Computed values

Calculations on an unsupported (110) film with a thickness of 0.67 nm, made of Rh in No. 225 (5 atomic layers thick, top surface covered by an ordered hydrogen overlayer at 9.8 atoms nm⁻², T = 300 K, current ∥ [1-10]) with RPBE on rescaled r²SCAN geometries (remark: not checked against measurements; functionals differ widely on its moments) yield a ballistic conductance per width (Fermi level shifted by -0.2 eV) of 12.8 G₀/nm, a ballistic conductance per width (Fermi level shifted by -0.1 eV) of 12.6 G₀/nm, a ballistic conductance per width (Fermi level shifted by +0.1 eV) of 14.1 G₀/nm and a ballistic conductance per width (Fermi level shifted by +0.2 eV) of 14.7 G₀/nm.
With r2SCAN, we obtain for an unsupported (0001) film with a thickness of 1.71 nm, made of Ru in No. 194 (8 atomic layers thick, top surface covered by an ordered fluorine overlayer at 7.9 atoms nm⁻², T = 300 K, current ∥ [1-100]) (remark: not checked against measurements) a ballistic conductance per width (Fermi level shifted by -0.2 eV) of 30.3 G₀/nm, a ballistic conductance per width (Fermi level shifted by -0.1 eV) of 30.6 G₀/nm, a ballistic conductance per width (Fermi level shifted by +0.1 eV) of 30.3 G₀/nm and a ballistic conductance per width (Fermi level shifted by +0.2 eV) of 31.8 G₀/nm.
With PBEsol on rescaled r²SCAN geometries, we obtain for a free-standing 0.84 nm thick (111) film of PtAl in P213 (12 atomic layers, unlike faces with the top one Pt-terminated and cut 0.87 Å above the next Al layer, 300 K, current along [1-21]) (remark: not checked against measurements) a ballistic conductance per width of 3.33 G₀/nm, a ballistic conductance per cross-sectional area of 0.306 ×10¹⁵ S/m², a ratio to the bulk's ballistic conductance per area of 1.48 and a ratio to the bulk's conductivity (at the same constant relaxation time) of 0.788.
Calculations on an unsupported (110) film with a thickness of 1.05 nm, made of RuAl in No. 221 (5 atomic layers thick, top surface covered by an ordered hydrogen overlayer at 7.9 atoms nm⁻², T = 300 K, current ∥ [1-10]) with PBEsol on rescaled r²SCAN geometries (remark: not checked against measurements; functionals differ widely on its moments) yield a ballistic conductance per width of 9.71 G₀/nm, a ballistic conductance per cross-sectional area of 0.715 ×10¹⁵ S/m², a ratio to the bulk's ballistic conductance per area of 0.522, a ratio to the bulk's conductivity (at the same constant relaxation time) of 0.434 and a ratio to the clean film's ballistic conductance (along the same crystal direction) of 0.775.